DFT results

crystal, symmetry, expt., theory, result
Mg1 S3 Sc2, C2/m, -, r2SCAN, ρ 3.29 g/cm^3; energy above the lowest-energy combination of other phases 75 meV atom⁻¹; E_coh 5.00 eV atom⁻¹; D(EF) 0.44 per eV per atom
Ag2 Fe1 Ge1 S4, Pmn2₁, -, r2SCAN, formation enthalpy -0.37 eV atom⁻¹
SnTe, Pnma, SnTe (Fm-3m): electronic permittivity = 45, r2SCAN, high-frequency dielectric constant 20.20
Cd1 K4 O3, Cc, -, r2SCAN, formation enthalpy -1.23 eV atom⁻¹